compound & symmetry & case & method & remark & average distance from the Ti site to its 4 nearest neighbors [Å] \\
\hline
tin titanium oxide SnTi$_{2}$O$_{6}$ & C2 & - & DFT-PBEsol & - & 1.810 \\
TiSiO$_{4}$ & P2$_{1}$ & - & DFT (r2SCAN) & - & 1.801 \\
TiSi$_{2}$O$_{6}$ & C222 & at the lattice parameters of GeSi$_{2}$O$_{6}$ & DFT-PBEsol & doubtful & 1.775 \\